crystal	functional	remark	activation energy relative to the separately adsorbed reactants [eV]
reaction MoCp2Cl2* + O* → Mo(cyclo[CCHCHCHCH])CpCl2* + OH* on Mo(110)	rev-vdW-DF2	this method missed its lab check; the path may rise further; the barrier may be far too high, as the path may not begin at the reactant's lowest pose; only an estimate, as no saddle converged; further bonds break past the saddle	0.85
cyclo[CCH(O)CHCHCH]* + O* → cyclo[CCCH(O)CHCH]* + OH* on Ru(10-15)	RPBE//rev-vdW-DF2	-	1.71